First-principles data

* interstitial N₂ in a-InGaZnO with In:Ga:Zn = 4:1:1: HSE06 hybrid DFT (remark: a learned potential made the glass; not checked against measurements; a lower hop is often missed; one hop doesn't show how mobile it is) standard deviation across sites adjoining voids of the lowest barrier height ΔE‡ for one-step relocation of N₂ (net charge 0) 0.70 eV
* interstitial N₂ in a-InGaZnO with In:Ga:Zn = 3:1:2: HSE06 hybrid DFT (remark: a learned potential made the glass; not checked against measurements; a lower hop is often missed; one hop doesn't show how mobile it is) standard deviation across sites adjoining voids of the lowest barrier height ΔE‡ for one-step relocation of N₂ (net charge 0) 0.86 eV
* interstitial O₂ in amorphous Ga-Zn-O (Ga:Zn = 1:2): DD-PBE0 (remark: a learned potential made the glass; not checked against measurements; it may sooner change its charge at most sites; a lower hop is often missed; one hop doesn't show how mobile it is; the sites that gave a value needn't be typical) standard deviation across sites adjoining voids of the lowest barrier height ΔE‡ for one-step relocation of O₂ (net charge 0) 0.73 eV
* molecule of O₂ occupying an interstice of the amorphous Ga₂O₃ network: DD-PBE0 (remark: a learned potential made the glass; not checked against measurements; only 4 of 8 sites gave a value; it may sooner change its charge at most sites; a lower hop is often missed; one hop doesn't show how mobile it is; the sites that gave a value needn't be typical) standard deviation across sites adjoining voids of the lowest barrier height ΔE‡ for one-step relocation of O₂ (net charge 0) 0.79 eV